1. GdReO₄Br₂ (Cmcm): r2SCAN+rVV10 density 4.29 g/cm³, energy above competing phases 119 meV/atom, cohesive energy 5.36 eV/atom
2. AgTaS3 (Pnma): r2SCAN density 5.45 g/cm³, cohesive energy 4.69 eV/atom; vs experimental value: AgTaS3 (phase not stated): density = 6.82 g/cm³ (orthorhombic, layered)
3. RuAs2 (Fm-3m): r2SCAN density 8.03 g/cm³, energy above competing phases 366 meV/atom, cohesive energy 4.10 eV/atom, states at Fermi level 0.53 per eV per atom; vs experimental value: RuAs2 (marcasite, Pnnm): density = 8.25 g/cm³ (from X-ray cell)
4. SrIr₂SiAs (P4/nmm): r2SCAN density 10.32 g/cm³, energy above competing phases 66 meV/atom, cohesive energy 5.52 eV/atom, states at Fermi level 0.29 per eV per atom
5. YHf9Re3Os (P63/mmc): r2SCAN density 14.19 g/cm³, cohesive energy 6.71 eV/atom, states at Fermi level 0.985 per eV per atom
6. Li2MgF4 (R3m): r2SCAN density 2.72 g/cm³, energy above competing phases 56 meV/atom, cohesive energy 4.60 eV/atom
7. Bi₃O₃SCl (P4/nmm): r2SCAN+rVV10 density 8.60 g/cm³, energy above competing phases 2 meV/atom, cohesive energy 3.83 eV/atom
8. magnesium zinc beryllium nitride (MgZnBe₄N₄) (R3̄m): PBE density 3.61 g/cm³, energy above competing phases 69 meV/atom, cohesive energy 4.66 eV/atom
9. Zn4Te3Se (P-4m2): r2SCAN+rVV10 density 5.64 g/cm³, cohesive energy 2.71 eV/atom
10. sodium nickel palladium fluoride (Na₂NiPdF₆) (P2₁/c): PBE density 4.22 g/cm³, energy above competing phases 38 meV/atom, cohesive energy 3.72 eV/atom
11. cesium strontium tungsten oxide (Cs₂Sr₂W₂O₉) (P3̄m1): r2SCAN density 6.95 g/cm³, energy above competing phases 81 meV/atom, cohesive energy 5.70 eV/atom
12. lithium lanthanum osmium oxide (LiLa₂OsO₆) (R3̄): r2SCAN density 7.75 g/cm³, energy above competing phases 10 meV/atom, cohesive energy 6.17 eV/atom
13. potassium platinum arsenide (K₂PtAs₂) (Cmcm): r2SCAN+rVV10 density 5.15 g/cm³, cohesive energy 3.41 eV/atom
14. nickel titanium sulfide (NiTiS₂) (P3m1): PBEsol density 4.72 g/cm³, states at Fermi level 0.09 per eV per atom
15. YNi4In (F-43m): PBE density 8.27 g/cm³, energy above competing phases -38 meV/atom, cohesive energy 4.64 eV/atom, states at Fermi level 0.74 per eV per atom
16. sodium silver lutetium fluoride (NaAgLuF₅) (Pmc2₁): r2SCAN density 6.43 g/cm³, energy above competing phases 62 meV/atom, cohesive energy 4.77 eV/atom
17. scandium gallium telluride (Sc₂Ga₂Te₅) (P3m1): r2SCAN+D4 density 5.28 g/cm³, energy above competing phases 34 meV/atom
18. potassium barium telluride (K₄Ba₇Te₈) (C2/m): r2SCAN+rVV10 density 3.76 g/cm³, cohesive energy 3.76 eV/atom, states at Fermi level 0.11 per eV per atom
19. ordered Cs₀.₆Rb₀.₄Au (C2/m): PBE density 4.29 g/cm³, energy above competing phases 54 meV/atom, cohesive energy 2.14 eV/atom
20. intermetallic Sm₃Hg₅ (P6̄2m): r2SCAN density 11.56 g/cm³, states at Fermi level 0.633 per eV per atom
21. LiBe₂BC₂ (I4/mmm): r2SCAN density 1.98 g/cm³, energy above competing phases 228 meV/atom, cohesive energy 5.24 eV/atom
22. Tl₂GeBr₄Cl₂ (Imm2): r2SCAN+rVV10 density 5.73 g/cm³, energy above competing phases 31 meV/atom, cohesive energy 2.80 eV/atom
23. gadolinium platinum boride (Gd₂Pt₁₂B₅) (Cm): r2SCAN density 16.09 g/cm³, energy above competing phases 31 meV/atom, cohesive energy 6.26 eV/atom, states at Fermi level 0.24 per eV per atom
24. La₂GeI₂ (Pnma): r2SCAN+rVV10 density 5.97 g/cm³, energy above competing phases 119 meV/atom, cohesive energy 4.46 eV/atom, states at Fermi level 0.04 per eV per atom